bare p(2x2) Si(100) slab with buckled Si–Si dimers, band of the bend of CH bonded to two C and Hf (mixed with the C-C stretch of CH bonded to two C and Hf; the 3rd highest in wavenumber of 6 such; one mode per cell) at the reacting site after the step HfCp(NMe2)3 → Hf(C5H5)(NMe2)2* + NMe2*, cell area 1.2 nm² by rev-vdW-DF2 (remark: the product may have lower forms) => harmonic wavenumber 1064 cm-1
the reaction Ni(C2H4)Cl* → NiCl* + C2H4* on Al-terminated NiAl(100) by harmonic transition-state theory on rev-vdW-DF2 (remark: this method missed its lab check on barriers) => log10 of the forward rate constant in s⁻¹ (200 °C) 7.3, log10 of the forward rate constant in s⁻¹ (300 °C) 8.4, log10 of the forward rate constant in s⁻¹ (400 °C) 9.1, log10 of the backward rate constant in s⁻¹ (300 °C, per site at unit coverages) 5.9
Nb (niobium) in Im-3m, cubic, free-standing (110) nanofilm (thickness 0.7 nm), thickness: 3 atomic layers, adsorbate: H (ordered, top side only), coverage: 6.4 atoms/nm² by DFT-r2SCAN => height of H above the film's highest atom 1.06 Å, shortest distance from adsorbed H to Nb 2.06 Å
Co (cobalt) in Fm-3m, cubic, atomic fluorine adsorbed on the (111) surface, unreconstructed vicinal (332), close-packed B-type steps (triangular microfacet), terrace width 11.3 Å, one F per 7.3 Å of step length, F at a step site bound to 2 step-edge Co by DFT-PBEsol => magnetic moment of F 0.1 μB
wurtzite AlN with Sr on 4.17% of the cation sites and Ge on 4.17% of the cation sites, stress-free, one quasi-random Al44Sr2Ge2N48 cell, uniform polarization reversal through the layered hexagonal structure by HSE06 on r²SCAN+rVV10 geometries (remark: not checked against measurements) => switching barrier 279.7 meV per formula unit
otherwise H-covered 2×1 surface of diamond(001), reaction CH3* + H* → CH4(g) (recombinative desorption) at the two atoms of one dimer (C-CH3 and C-H), 1.01 nm² surface cell by ωB97M-V//r²SCAN+rVV10 (remark: not checked against measurements) => reaction energy (to the separated products) 3.16 eV, reaction energy (to the adsorbed products, before desorption) 3.01 eV, desorption energy of the gaseous product 0.16 eV
wurtzite GaN in P63mc, Li on Ga's site next to interstitial Li, charge 0, spin 1/2, about Cs symmetry, nucleus: Ga with 4 N at 1.94 to 1.95 Å, 4.37 Å from the atom with the most spin, mean of 2 alike by r²SCAN on HSE06 geometries => quadrupole coupling eQVzz/h of ⁶⁹Ga 3.62 MHz, net spin on the atom (in its Voronoi cell) 0.001 electrons
A-type lanthanum oxide, complex formed by a substitutional fluorine impurity at the oxygen site and a substitutional strontium impurity at the lanthanum site (FO–SrLa), charge +1, spin 1/2, on the O site with 6 La at a mean 2.73 Å, about C1 symmetry, nucleus: O with 5 La at 2.79 to 2.83 Å, 1 Sr at 2.83 Å and 6 O at 2.98 to 3.19 Å, with the most spin by DD-PBE0 on HSE06 geometries (remark: a lower, rearranged state exists) => isotropic ¹⁷O hyperfine coupling a -34.6 MHz, axial ¹⁷O hyperfine coupling b (A∥ = a + 2b) -120 MHz, quadrupole coupling eQVzz/h of ¹⁷O -15.6 MHz, net spin on the atom (in its Voronoi cell) 0.851 electrons
amorphous Ga-Zn-O with Ga:Zn = 1:1, Zn atom (with a share of the trapped electrons; neighbours O at 1.89 and 2.01 Å; nearest metal Ga at 2.32 Å; 2.31 Å from the defect) at interstitial H (charge -1; as a hydroxyl; nearest metals Zn at 2.3 Å, Zn at 2.4 Å, Ga at 2.6 Å, Zn at 2.9 Å and Ga at 2.9 Å) by LAK ΔSCF on r²SCAN geometries (remark: not checked against measurements; a learned potential made the glass; metals trap two of the electrons; includes a lasting rearrangement of the glass; without the cell's charged background, about 0.2 eV higher per unit of positive charge) => core-level Zn 2p binding-energy shift (relative to its element's mean in the defect-free film) 0.57 eV
vacuum-separated Hf0.5Zr0.5O2 (-111) slab containing 6 cation layers and constructed from the monoclinic structure (space group P21/c), Hf and Zr in alternate planes, with 2 H2O taken up on each face, doped with 1 Sr for Hf and 1 O vacancy per 44 Å² cell, dopants in the second cation layer at the face with the higher vacuum level before doping by LDA on r²SCAN+rVV10 geometries (remark: not checked against measurements; sensitive to the arrangement of H) => change on doping in the vacuum-level step (face with the higher vacuum level before doping minus face with the lower vacuum level before doping) -0.58 eV
hydroxylated α-Al2O3(0001), with 15.3 bridging OH per nm², band of the skeletal bend at C bonded to three C and Ru (the higher in wavenumber of 2 such; one mode per cell) at the reacting site after the step Ru(dmbd)(CO)3 → Ru(dmbd)(CO)2* + CO (dmbd = 2,3-dimethylbutadiene), 1.4 nm² cell by r²SCAN+rVV10 (remark: not checked against measurements; the product may have lower forms) => infrared intensity (per cell, field normal to the surface) 0.1 km/mol
monoclinic P21/c HfO2 (001) film sandwiched between short-circuited Pt(110) electrodes, 8 cation monolayers, lattice of the polar phase, twofold axis a pointing along the polar phase's long axis, fcc Pt pseudomorphically strained to the film, abrupt interfaces, one domain by PBEsol on r²SCAN+rVV10 geometries (remark: not checked against measurements; the electrode is strained by up to 6.2%; an electrode reconstructed; an electrode reconstructed in the reference capacitor) => energy relative to the same capacitor with a polar film -43 meV per formula unit, part of the energy relative to the polar capacitor that comes from the two interfaces and the field 0.10 J/m²